Simulation summary

We ran r2SCAN+rVV10 on triclinic C₁₆H₁₂FNO₅S (space group No. 2) and found that its 2p orbital population per N atom (occupied states) is 3.5, its normalized first moment of the occupied N 2p projected density of states about the VBM is -2.94 eV, its 3p orbital population per S atom (occupied states) is 1.5, its normalized first moment of the occupied S 3p projected density of states about the VBM is -7.05 eV, its 2p orbital population per F atom (occupied states) is 5.2 and its normalized first moment of the occupied F 2p projected density of states about the VBM is -5.55 eV. We ran DFT (r2SCAN) on cubic Sc₂Pd (space group No. 227) and found that its 3d orbital population per Sc atom (occupied states) is 1.8, its centroid of the occupied Sc 3d PDOS (EF = 0) is -1.49 eV, its 4d orbital population per Pd atom (occupied states) is 9.3 and its centroid of the occupied Pd 4d PDOS (EF = 0) is -3.67 eV. When triclinic MgNi₄CoO₈ (space group No. 2) is calculated with r2SCAN+U, the 3d orbital population per Ni atom (occupied states) is 8.1, the normalized first moment of the occupied Ni 3d projected density of states about the VBM is -2.95 eV, the 3d orbital population per Co atom (occupied states) is 6.9, the normalized first moment of the occupied Co 3d projected density of states about the VBM is -3.85 eV, the 2p orbital population per O atom (occupied states) is 5.1 and the normalized first moment of the occupied O 2p projected density of states about the VBM is -3.38 eV. We ran DFT (r2SCAN) on monoclinic LiVOF₄ (space group No. 14) and found that its 3d orbital population per V atom (occupied states) is 2.7, its normalized first moment of the occupied V 3d projected density of states about the VBM is -2.84 eV, its 2p orbital population per O atom (occupied states) is 4.4, its normalized first moment of the occupied O 2p projected density of states about the VBM is -1.21 eV, its 2p orbital population per F atom (occupied states) is 5.6 and its normalized first moment of the occupied F 2p projected density of states about the VBM is -1.94 eV.